Formula, Case, Theory, Remark, Thermodynamic charge transition level ε(+3/+2) above the valence-band maximum of bixbyite In2O3 [eV], Thermodynamic charge transition level ε(0/-1) above the valence-band maximum of bixbyite In2O3 [eV]
"vacant O site with nitrogen introduced, located close to where amorphous Al2O3 meets the (001) face of bixbyite In2O3", "in the amorphous Al2O3, 1.9 Å away from interface 1", TASK, one site in one model; the glass itself may hold the carrier; the same calculation in HSE06 missed its lab check, 0.57, 2.29